Simulation summary

According to PBEsol + Landauer transport, the Σ5 (11 7 0)/(13 1 0)[001] asymmetric tilt grain boundary in bcc Mo (remark: the same calculation in r2SCAN missed its lab check) has a specific resistance of 0.843 fΩ m², a mean electron reflection probability (incident from the (11 7 0) grain) of 50.6 %, a mean electron reflection probability (incident from the (13 1 0) grain) of 52.2 % and a Landauer conductance per area of 0.6095 ×10¹⁵ S/m².
At the LAK + Landauer transport level, the Σ17 (334)[1-10] symmetric tilt grain boundary in CsCl-type RuAl (remark: the same calculation in r2SCAN missed its lab check on pure metals' clean boundaries) shows a specific resistance of 0.987 fΩ m², a mean electron reflection probability of 57.7 % and a Landauer conductance per area of 0.5845 ×10¹⁵ S/m².
At the PBEsol + Landauer transport level, the rock-salt ZrN(001) / fcc Ir(111) junction (listed from the bottom up, matched at 3:5 surface cells, strained by up to 1.3%, each crystal's close-packed rows turned from the last one's by 14°) (remark: the same calculation in r2SCAN missed its lab check on sharp joins of pure metals; an idealized interface) shows a specific resistance of 8.08 fΩ m², a mean electron reflection probability (incident from the lower ZrN) of 89.1 %, a mean electron reflection probability (incident from the upper Ir) of 94.1 % and a Landauer conductance per area of 0.1134 ×10¹⁵ S/m².
According to PBEsol + Landauer transport, the Σ99 (771)[1-10] symmetric tilt grain boundary in fcc Ag (remark: the same calculation in r2SCAN missed its lab check; a lower structure may exist; may depend on the cell's size; the boundary changed form in its last relaxation) has a specific resistance of 0.175 fΩ m², a mean electron reflection probability of 13.7 % and a Landauer conductance per area of 0.7791 ×10¹⁵ S/m².
At the r2SCAN + Landauer transport level, the C11b WSi2(110) / about 10 Å of melt-quenched TaN / C11b WSi2(110) junction (lowest total energy among 3 small samples, stack order bottom → top, close-packed rows aligned parallel) (remark: this method missed its lab check on sharp joins of pure metals; a learned potential made the glass; sensitive to the cell, as the crystal has few channels) shows a specific resistance of 18.3 fΩ m², a mean electron reflection probability of 70.7 % and a Landauer conductance per area of 0.03865 ×10¹⁵ S/m².
According to r2SCAN + Landauer transport, the (110)/(110) interface of body-centered cubic molybdenum and CsCl-type IrAl (stacking listed from the bottom, 4:2 coincidence supercell, up to 2.6% strain, close-packed rows aligned) (remark: this method missed its lab check on sharp joins of pure metals; an idealized interface) has a specific resistance of 7.99 fΩ m², a mean electron reflection probability (incident from the lower Mo) of 91.9 %, a mean electron reflection probability (incident from the upper IrAl) of 66.9 % and a Landauer conductance per area of 0.09941 ×10¹⁵ S/m².
According to PBEsol + Landauer transport, a junction of two C40-phase TaSi2(0001) electrodes separated by a layer of Cl with an areal density of 6.7 atoms nm⁻² (sequence from the lowest layer up, close-packed atomic rows parallel to each other) (remark: the same calculation in r2SCAN missed its lab check on sharp joins of pure metals; an idealized interface) has a specific resistance of 9.41 fΩ m², a mean electron reflection probability of 76.6 % and a Landauer conductance per area of 0.08138 ×10¹⁵ S/m².
According to r2SCAN + Landauer transport, the face-centred cubic Cu(111) / S / face-centred cubic Cu(111) stack with S at 7.5 × 10¹⁴ cm⁻² (layers from bottom to top, close-packed rows in parallel, the two leads related by a twin) (remark: this method missed its lab check on sharp joins of pure metals; an idealized interface; a lower structure may exist) has a specific resistance of 0.894 fΩ m², a mean electron reflection probability of 49.9 % and a Landauer conductance per area of 0.5585 ×10¹⁵ S/m².
At the PBEsol + Landauer transport level, the Σ31 (651)[-111] symmetric tilt grain boundary in fcc Ir (remark: the same calculation in r2SCAN missed its lab check) shows a specific resistance of 0.508 fΩ m², a mean electron reflection probability of 50.8 % and a Landauer conductance per area of 0.9996 ×10¹⁵ S/m².
At the PBEsol + spin-orbit coupling + Landauer transport level, fcc-Au GB Σ17(334) (symmetric tilt about [1-10]) (remark: the same calculation in r2SCAN missed its lab check; a lower structure may exist; may depend on the cell's size; the boundary changed form in its last relaxation) shows a specific resistance of 0.223 fΩ m², a mean electron reflection probability of 15.8 % and a Landauer conductance per area of 0.7097 ×10¹⁵ S/m².
According to LAK + Landauer transport, the asymmetric 48.9° grain boundary (1 -4 0)/(-10 -2 7) (Σ51) in fluorite CoSi2 (remark: the same calculation in r2SCAN missed its lab check on pure metals' clean boundaries; a form of nearly equal energy has another resistance) has a specific resistance of 3.11 fΩ m², a mean electron reflection probability (incident from the (1 -4 0) grain) of 70.9 %, a mean electron reflection probability (incident from the (-10 -2 7) grain) of 71.4 % and a Landauer conductance per area of 0.2285 ×10¹⁵ S/m².
According to r2SCAN + Landauer transport, the junction with 7 monolayers of bcc Ta(110) between two fcc Ir(111) electrodes (layers named in order from the bottom, domain matching 6:5:6 in surface cells, strain within 0.9%, close-packed rows offset in azimuth by 19° then 19° relative to the preceding layer, one lead twinned relative to the other) (remark: this method missed its lab check on sharp joins of pure metals; an idealized interface) has a specific resistance of 1.49 fΩ m², a mean electron reflection probability of 73.9 % and a Landauer conductance per area of 0.4958 ×10¹⁵ S/m².
According to r2SCAN + Landauer transport, the Σ37 (610)[001] symmetric tilt grain boundary in fcc Al (remark: this method missed its lab check) has a specific resistance of 0.275 fΩ m², a mean electron reflection probability of 28.6 % and a Landauer conductance per area of 1.040 ×10¹⁵ S/m².
At the r2SCAN + Landauer transport level, the Σ41 (540)[001] symmetric tilt grain boundary in bcc W (remark: this method missed its lab check) shows a specific resistance of 0.884 fΩ m², a mean electron reflection probability of 41.8 % and a Landauer conductance per area of 0.4734 ×10¹⁵ S/m².
According to r2SCAN + Landauer transport, the bcc-W(110)/O/fcc-Cu(111) heterostructure with oxygen at an areal density of 15.1 atoms/nm² (from bottom to top, interface supercell of 14:18 surface cells, strain no more than 1.3%, close-packed rows 6° off those of the crystal before) (remark: this method missed its lab check on sharp joins of pure metals; an idealized interface) has a specific resistance of 6.08 fΩ m², a mean electron reflection probability (incident from the lower W) of 82.6 %, a mean electron reflection probability (incident from the upper Cu) of 87.5 % and a Landauer conductance per area of 0.1399 ×10¹⁵ S/m².
According to LAK + Landauer transport, C11b-WSi2 (312) twin (remark: the same calculation in r2SCAN missed its lab check on pure metals' clean boundaries; sensitive to the cell, as the crystal has few channels) has a specific resistance of 5.12 fΩ m², a mean electron reflection probability of 40.9 % and a Landauer conductance per area of 0.07995 ×10¹⁵ S/m².
At the LAK + Landauer transport level, a trilayer of hcp Ru(0001), an N-terminated B1 TiN(111) film 3 atomic planes thick, and hcp Ru(0001), listed bottom to top (bottom/middle/top, surface cell ratio 9:7:9, ε_max = 1.6%, in-plane rotation of close-packed rows between adjacent crystals 19° (lower interface), 19° (upper interface)) (remark: the same calculation in r2SCAN missed its lab check on sharp joins of pure metals; an idealized interface) shows a specific resistance of 3.44 fΩ m², a mean electron reflection probability of 85.5 % and a Landauer conductance per area of 0.2484 ×10¹⁵ S/m².
At the LAK + Landauer transport level, the (1 1 10)/[1-10] STGB in C11b MoSi2 (remark: the same calculation in r2SCAN missed its lab check on pure metals' clean boundaries; sensitive to the cell, as the crystal has few channels) shows a specific resistance of 14.9 fΩ m², a mean electron reflection probability of 63.0 % and a Landauer conductance per area of 0.04224 ×10¹⁵ S/m².
According to r2SCAN + Landauer transport, the (103)[010] symmetric tilt grain boundary in θ-CuAl2 (remark: this method missed its lab check on pure metals' clean boundaries; may include another fault beside the boundary) has a specific resistance of 0.839 fΩ m², a mean electron reflection probability of 47.3 % and a Landauer conductance per area of 0.5638 ×10¹⁵ S/m².
At the LAK + Landauer transport level, the Σ13 (320)[001] symmetric tilt grain boundary in bcc Ta (remark: the same calculation in r2SCAN missed its lab check) shows a specific resistance of 0.655 fΩ m², a mean electron reflection probability of 51.8 % and a Landauer conductance per area of 0.7914 ×10¹⁵ S/m².
According to LAK + Landauer transport, the (20-25) twin boundary in WC-type WC (remark: the same calculation in r2SCAN missed its lab check on pure metals' clean boundaries; a lower structure may exist) has a specific resistance of 18.8 fΩ m², a mean electron reflection probability of 79.2 % and a Landauer conductance per area of 0.04211 ×10¹⁵ S/m².
At the PBEsol + Landauer transport level, the Σ5 (310)[001] symmetric tilt grain boundary in rock-salt TiN (remark: the same calculation in r2SCAN missed its lab check on pure metals' clean boundaries) shows a specific resistance of 1.49 fΩ m², a mean electron reflection probability of 63.9 % and a Landauer conductance per area of 0.4294 ×10¹⁵ S/m².
At the LAK + Landauer transport level, the hcp Ru(0001) / 7 atomic planes of hcp Ti(0001) / hcp Ru(0001) junction (listed from the bottom up, matched at 16:13:16 surface cells, strained by up to 1.5%, each crystal's close-packed rows turned from the last one's by 14° then 14°) (remark: the same calculation in r2SCAN missed its lab check on sharp joins of pure metals; an idealized interface) shows a specific resistance of 2.95 fΩ m², a mean electron reflection probability of 83.3 % and a Landauer conductance per area of 0.2823 ×10¹⁵ S/m².
According to LAK + Landauer transport, the Σ3 (552)/(112)[1-10] asymmetric tilt grain boundary in bcc Nb (remark: the same calculation in r2SCAN missed its lab check) has a specific resistance of 0.538 fΩ m², a mean electron reflection probability (incident from the (552) grain) of 49.5 %, a mean electron reflection probability (incident from the (112) grain) of 50.1 % and a Landauer conductance per area of 0.9271 ×10¹⁵ S/m².